Ti3GeO8 [#156], under biaxial strain of +2% in the (11-20) plane, other dimensions fixed by optB88-vdW -> electron effective mass 1.40 mₑ
BaSiF6 [P2/m], on the lattice of BaTiF6 by PBE -> electron effective mass 0.56 mₑ
BaCaMgTeO6 [#216], in the BaSrMgTeO6 lattice by PBE+D3(BJ) -> electron effective mass 0.32 mₑ
Lu4Ti3O12 [#148], biaxially strained by -2% in the (0001) plane by r²SCAN (remark: doubtful) -> electron effective mass 1.67 mₑ